* Lu2Sc2Hf3O12 [P-1]: DFT (PBE) magnetic moment 0.0 μB per atom
* tetragonal Rb2AlF5 (dirubidium pentafluoroaluminate) [No. 123]: r2SCAN+rVV10 magnetic moment 0.0 μB per atom
* rhombohedral Li2CrMn2As3 [No. 166]: r2SCAN meta-GGA magnetic moment 0.0 μB per atom
* tetragonal CsInH4 [No. 121]: r2SCAN meta-GGA magnetic moment 0.0 μB per atom
* rhombohedral K6O(CO3)2 [No. 148]: r2SCAN meta-GGA magnetic moment 0.0 μB per atom
* orthorhombic CoFeAlO4 [No. 74]: PBE+U magnetic moment 0.0 μB per atom; vs experiment: CoFeAlO4 (spinel, Fd-3m): saturation moment per atom = 0.133 μB (0 K)
* ScTaC [P3m1]: rev-vdW-DF2 magnetic moment 0.0 μB per atom
* Y3Al2C3N [R3m]: DFT (PBEsol) magnetic moment 0.0 μB per atom
* Ag5Pb2O6 [C2/m]: DFT (PBEsol) magnetic moment 0.0 μB per atom
* cubic LiPt2Sn [No. 225]: r2SCAN meta-GGA magnetic moment 0.0 μB per atom
* Li4CuAlGe2 [I-42d]: DFT (PBE) magnetic moment 0.0 μB per atom
* KW2O6 [P4/mmm]: r2SCAN meta-GGA magnetic moment 0.0 μB per atom
* tetragonal RbIrGe3 [No. 107]: r2SCAN meta-GGA magnetic moment 0.0 μB per atom
* SmTbMn2O6 [Pmn21]: r2SCAN+U+rVV10 (remark: 4f moments left out) magnetic moment 0.8 μB per atom
* orthorhombic CsAgCl2 [No. 64]: r2SCAN meta-GGA magnetic moment 0.0 μB per atom
* KPb2ReO6 [P21/m]: r2SCAN meta-GGA magnetic moment 0.0 μB per atom